{"compound": "lithium iodate (LiIO3)", "space_group": "P63", "system": "uniaxially strained by +2% along [0001]", "method": "DFT (LDA)", "strain energy [meV/atom]": 0.909, "uniaxial stress (+ tensile, − compressive) [GPa]": 1.251}
{"compound": "Cs2Pb2Br3I3", "space_group": "Cmmm", "system": "+1.5% biaxial strain in the (010) plane, other dimensions held", "method": "SevenNet-0 (machine-learned potential)", "strain energy [meV/atom]": 2.963, "⟨σ_∥⟩ (tension positive) [GPa]": 0.638}
{"compound": "Ti8Al4CN3", "space_group": "P2/m", "system": "+3% (001) biaxial strain, out-of-plane dimension fixed", "method": "PET-OMAD-S (machine-learned potential)", "strain energy [meV/atom]": 23.73, "⟨σ_∥⟩ (tension positive) [GPa]": 9.237}
{"compound": "β-cristobalite silicon(IV) oxide", "space_group": "Fd-3m", "system": "uniaxially strained by +1.2% along [111]", "method": "DFT-PBEsol", "strain energy [meV/atom]": 1.532, "uniaxial stress (+ tensile, − compressive) [GPa]": 2.477}
{"compound": "CaZrCo4Si4", "space_group": "C2/m", "system": "under uniaxial strain of -2.25% in the [010] direction, other dimensions fixed", "method": "PET-OMat-S (machine-learned potential)", "strain energy [meV/atom]": 5.820, "uniaxial stress (+ tensile, − compressive) [GPa]": -5.911}
{"compound": "4H-carborundum", "system": "+1.2% biaxial strain parallel to (0001)", "method": "Tersoff (force field)", "strain energy [meV/atom]": 5.381, "⟨σ_∥⟩ (tension positive) [GPa]": 6.791}
{"compound": "Zr4CAs4", "space_group": "I4/mmm", "system": "-3.6% (001) biaxial strain, out-of-plane dimension fixed", "method": "PET-OMat-S (machine-learned potential)", "strain energy [meV/atom]": 44.51, "⟨σ_∥⟩ (tension positive) [GPa]": -8.047}
{"compound": "WMoSe4", "system": "sheet, +1.5% uniaxial strain in its plane, at right angles to a shortest lattice vector", "method": "DFT-PBE", "strain energy [meV/atom]": 2.377, "uniaxial stress as force per unit width (positive for tension) [N/m]": 1.559}
{"compound": "strontium titanium trioxide (SrTiO3)", "space_group": "Amm2", "system": "-2% biaxial strain parallel to (010)", "method": "DFT-r2SCAN", "remark": "doubtful", "strain energy [meV/atom]": 12.86, "⟨σ_∥⟩ (tension positive) [GPa]": -8.559}
{"compound": "MoTe4Br", "system": "2D slab, uniaxial strain of +2% in the sheet plane, transverse to the shortest primitive vector", "method": "SevenNet-0 (machine-learned potential)", "strain energy [meV/atom]": 0.458, "uniaxial stress as force per unit width (positive for tension) [N/m]": 0.160}
{"compound": "alpha-anhydrous cadmium sulfate", "system": "under uniaxial strain of -4.5% in the [001] direction, other dimensions fixed", "method": "DFT-PBE", "strain energy [meV/atom]": 8.095, "uniaxial stress (+ tensile, − compressive) [GPa]": -4.119}
{"compound": "MnFeNiO4", "space_group": "Imma", "system": "under uniaxial strain of +1.6% in the [100] direction, other dimensions fixed", "method": "MACE-MPA-0 (machine-learned potential)", "strain energy [meV/atom]": 2.187, "uniaxial stress (+ tensile, − compressive) [GPa]": 3.901}
{"compound": "Mn6SnGe", "space_group": "P4/mmm", "system": "uniaxially strained by +0.5% along [100]", "method": "SevenNet-l3i5 (machine-learned potential)", "remark": "not the ground state", "strain energy [meV/atom]": 0.154, "uniaxial stress (+ tensile, − compressive) [GPa]": 0.720}
{"compound": "Pb3Zr2TiO9", "space_group": "Pm", "system": "-0.8% biaxial strain parallel to (010)", "method": "DFT-r2SCAN", "strain energy [meV/atom]": 1.482, "⟨σ_∥⟩ (tension positive) [GPa]": -1.863}
{"compound": "SrCaRu2O6", "space_group": "I-42m", "system": "-1.6% biaxial strain parallel to (001)", "method": "MACE-MPA-0 (machine-learned potential)", "strain energy [meV/atom]": 3.330, "⟨σ_∥⟩ (tension positive) [GPa]": -2.821}
{"compound": "La2WO6", "space_group": "P212121", "system": "uniaxially strained by +1% along [010]", "method": "SevenNet-0 (machine-learned potential)", "strain energy [meV/atom]": 0.509, "uniaxial stress (+ tensile, − compressive) [GPa]": 1.071}
{"compound": "Ti3Al", "space_group": "P63/mmc", "system": "-0.75% biaxial strain in the (0001) plane", "method": "MACE-MPA-0 (machine-learned potential)", "strain energy [meV/atom]": 1.651, "⟨σ_∥⟩ (tension positive) [GPa]": -2.148}
{"compound": "CaAl2HfO6", "space_group": "Imm2", "system": "uniaxially strained by +1.2% along [100]", "method": "PET-OMAD-S (machine-learned potential)", "strain energy [meV/atom]": 1.231, "uniaxial stress (+ tensile, − compressive) [GPa]": 3.297}
{"compound": "rock-salt caesium bromide", "space_group": "Fm-3m", "system": "-4.5% (001) biaxial strain, out-of-plane dimension fixed", "method": "DFT-r2SCAN", "strain energy [meV/atom]": 25.57, "⟨σ_∥⟩ (tension positive) [GPa]": -2.115}
{"compound": "alpha-trisilicon tetranitride", "system": "+4.5% shear, axes [1-100] and [0001]", "method": "DFT-PBE", "strain energy [meV/atom]": 8.430, "τ_shear [GPa]": 5.614}
{"compound": "kagome LuMn6Sn6", "system": "+2% (0001) biaxial strain, out-of-plane dimension fixed", "method": "MACE-MPA-0 (machine-learned potential)", "strain energy [meV/atom]": 6.955, "⟨σ_∥⟩ (tension positive) [GPa]": 2.882}
{"compound": "Hg2CdTe3", "space_group": "C2", "system": "-1.2% biaxial strain parallel to (001)", "method": "DFT (LDA)", "strain energy [meV/atom]": 1.272, "⟨σ_∥⟩ (tension positive) [GPa]": -0.592}
{"compound": "Cu6SnGe", "space_group": "Pmm2", "system": "uniaxially strained by +1% along [001]", "method": "DFT-PBE", "remark": "doubtful", "strain energy [meV/atom]": 0.355}
{"compound": "Cu2TeSe", "space_group": "P-6m2", "system": "-3% (0001) biaxial strain, out-of-plane dimension fixed", "method": "MACE-MPA-0 (machine-learned potential)", "remark": "doubtful: it relaxed to a cell whose proportions differ from the given one's by over 8%", "strain energy [meV/atom]": 19.27, "⟨σ_∥⟩ (tension positive) [GPa]": -5.858}